First-principles data

crystal  theory  remark  result
NaTaO3–LaY0.5Al0.5O3 heterointerface, pseudomorphic on SrTiO3(001)  a dielectric-dependent hybrid + spin-orbit coupling  -  hole barrier from the first layer into the second -0.0629 eV; calculated first layer's gap 4.45 eV; calculated second layer's gap 6.82 eV
β-Ga1.5In0.5O3–β-Ga2O3 heterointerface, pseudomorphic on β-In0.25Ga1.75O3(−201)  a dielectric-dependent hybrid + spin-orbit coupling  this method failed a lab check: barrier for holes  hole barrier from the first layer into the second 0.218 eV
YIn0.75Sc0.25O3–Ag0.5Na0.5TaO3 heterointerface, pseudomorphic on Sr0.5Pb0.5TiO3(001)  a dielectric-dependent hybrid + spin-orbit coupling  -  hole barrier from the first layer into the second -0.230 eV; calculated first layer's gap 5.51 eV; calculated second layer's gap 3.52 eV
PbTiO3–SrSnO3 heterointerface, pseudomorphic on Ba0.5Ca0.5Hf0.5Ti0.5O3(001)  a dielectric-dependent hybrid + spin-orbit coupling  -  hole barrier from the first layer into the second 1.79 eV; calculated first layer's gap 2.36 eV; calculated second layer's gap 4.50 eV